Simulation summary

We ran r²SCAN on the 119Sn Mössbauer spectrum of Sn<sub>2</sub>Pr<sub>2</sub>O<sub>7</sub> pyrochlore and found that its isomeric shift of Sn referred to CaSnO<sub>3</sub> or SnO<sub>2</sub> is 0.13 mm/s, its Sn quadrupole splitting is -0.51 mm/s, its principal EFG component V<sub>zz</sub> at the Sn site is 6.20 ×10²¹ V/m² and its electric field gradient asymmetry η at the tin nucleus is 0.00.
We ran r²SCAN on the 119Sn Mössbauer spectrum of SnCo<sub>3</sub>Mg<sub>2</sub> in R-3m, #166 and found that its isomeric shift of Sn referred to CaSnO<sub>3</sub> or SnO<sub>2</sub> is 1.58 mm/s, its Sn quadrupole splitting is 1.41 mm/s, its principal EFG component V<sub>zz</sub> at the Sn site is -17.0 ×10²¹ V/m² and its electric field gradient asymmetry η at the tin nucleus is 0.00.
We ran r²SCAN on the 119Sn Mössbauer spectrum of SnInPt<sub>4</sub>La<sub>2</sub> in P-3m1, #164 and found that its isomeric shift of Sn referred to CaSnO<sub>3</sub> or SnO<sub>2</sub> is 1.58 mm/s, its Sn quadrupole splitting is -0.79 mm/s, its principal EFG component V<sub>zz</sub> at the Sn site is 9.52 ×10²¹ V/m² and its electric field gradient asymmetry η at the tin nucleus is 0.00.
We ran r²SCAN+rVV10 on the 119Sn Mössbauer spectrum of Rb2SnSb in Pbcm and found that its isomeric shift of Sn referred to CaSnO<sub>3</sub> or SnO<sub>2</sub> is 2.49 mm/s, its Sn quadrupole splitting is -1.00 mm/s, its principal EFG component V<sub>zz</sub> at the Sn site is 11.2 ×10²¹ V/m² and its electric field gradient asymmetry η at the tin nucleus is 0.69.